Computed values

- AlCuGe in F4̄3m, #216, (110) face, 4.1 Å slab: r2SCAN+D3(BJ)-ATM+SOC density of states within about 0.2 eV of the Fermi level 0.238 states/eV per atom
- Ga4PBiSb2 in P-42m: rMS-RPBEl density of states within about 0.4 eV of the Fermi level 0.069 states/eV per atom
- Ca₂O₄Si in C2/c, #15, (001) face, 8.9 Å slab: r²SCAN electron affinity 2.17 eV
- LiO₆Ti₃ in R3, #146, neutral Li(Ti) (site 3 of 3), 40-atom cell, chemical potentials of the pure elements: r²SCAN defect formation energy 0.83 eV
- half-Heusler GeNiTi in F4̄3m, #216, (110) face, 11.9 Å slab: r2SCAN+rVV10 ionization energy 4.35 eV
- pyrite-type O₂Pb in Pa3̄, #205, Zn(Pb), doped with 12.5% zinc: r2SCANh (remark: doubtful: the moment doesn't fit the electron count, so bands are partly filled on this k-mesh) net spin moment of the cell 2.25 μB, largest spin moment on one atom 0.278 μB
- Cd₂MgSe₄Zn in P4̄2m, #111, neutral V(Zn), 32-atom host supercell: mBEEF (remark: doubtful: the moment doesn't fit the electron count, so bands are partly filled on this k-mesh) net spin moment of the cell 1.884 μB, largest spin moment on one atom 0.213 μB
- Al₅Cu₄Rh, slab cut parallel to the (110) plane, around 9 Å thick, {310} surface in the parent cubic setting: HSE06 density of states within about 0.2 eV of the Fermi level 0.258 states/eV per atom